Simulation summary

crystal	symmetry	case	method	work function [eV]
InAuCuBi(11-20) slab	P3m1, trigonal	8.7 Å film	GGA-PBEsol	4.42